Simulation summary

GGA-PBEsol run on CoNi5Ti in I4mm finished: V/N = 11.0 Å^3/atom
PET-OMAD-S (machine-learned potential) run on orthorhombic IrSiTi in Pnma, orthorhombic, +0.5% uniaxial strain along [001] finished: V/N = 14.3 Å^3/atom